Q: What does hybrid DFT (HSE06) give for Cu on B's site in zinc-blende BAs (in its lowest form at each charge) (remark: not checked against measurements)?
A: The CTL (-1/-2) referenced to the valence band edge, cell volume changed hydrostatically by -1.5% is 1.004 eV, the CTL (-1/-2) referenced to the valence band edge, cell volume changed hydrostatically by +1.5% is 1.001 eV, the Ev-referenced -1/-2 charge-state transition energy at -2% biaxial strain in the (001) plane, most favourable orientation is 0.983 eV, the Ev-referenced -1/-2 charge-state transition energy at +2% biaxial strain in the (001) plane, most favourable orientation is 0.955 eV and the (-1/-2) charge transition level above the VBM at +1% strain under uniaxial stress along [110], most favorable defect orientation is 0.992 eV.

Task: estimate the hybrid DFT (HSE06) result for a H_i-V_Ga pair in cubic gallium monoarsenide (ground-state structure at each charge state q).
Answer: CTL (-1/-2) referenced to the valence band edge, cell volume changed hydrostatically by -1.5% 0.455 eV, CTL (-1/-2) referenced to the valence band edge, cell volume changed hydrostatically by +1.5% 0.480 eV, Ev-referenced -1/-2 charge-state transition energy at -2% biaxial strain in the (001) plane, most favourable orientation 0.442 eV, Ev-referenced -1/-2 charge-state transition energy at +2% biaxial strain in the (001) plane, most favourable orientation 0.387 eV, (-1/-2) charge transition level above the VBM at -1% strain under uniaxial stress along [110], most favorable defect orientation 0.424 eV and (-1/-2) charge transition level above the VBM at +1% strain under uniaxial stress along [110], most favorable defect orientation 0.455 eV

Q: What does hybrid DFT (HSE06) give for a Mg_Al-Mg_Al pair in wurtzite aluminium nitride (space group P6_3mc, #186) (ground-state structure at each charge state q) (remark: not checked against measurements)?
A: The CTL (0/-1) referenced to the valence band edge, cell volume changed hydrostatically by -1.5% is 0.484 eV, the CTL (0/-1) referenced to the valence band edge, cell volume changed hydrostatically by +1.5% is 0.506 eV, the (0/-1) charge transition level above the VBM at -2% biaxial strain in the (001) plane is 0.528 eV, the (0/-1) charge transition level above the VBM at +2% biaxial strain in the (001) plane is 0.454 eV, the (0/-1) charge transition level above the VBM at -1% strain under uniaxial stress along [100], most favorable defect orientation is 0.505 eV and the (0/-1) charge transition level above the VBM at +1% strain under uniaxial stress along [100], most favorable defect orientation is 0.487 eV.

Q: What does hybrid DFT (HSE06) give for a H_i-Hf_Al pair in rhombohedral perovskite lanthanum aluminium oxide (ground-state structure at each charge state q) (remark: rough, as the host's stress is far from linear; the supercell may bias an open shell's anisotropy; not checked against measurements)?
A: The CTL (+1/0) referenced to the valence band edge, cell volume changed hydrostatically by -1.5% is 1.938 eV, the CTL (+1/0) referenced to the valence band edge, cell volume changed hydrostatically by +1.5% is 1.917 eV, the (+1/0) charge transition level above the VBM at +2% biaxial strain in the (001) plane is 1.830 eV and the (+1/0) charge transition level above the VBM at -1% strain under uniaxial stress along [100], most favorable defect orientation is 1.838 eV.